Computed values

r²SCAN run on Ti3MoB4 (Amm2) finished: shear elastic modulus = 204 GPa, Young's modulus = 479 GPa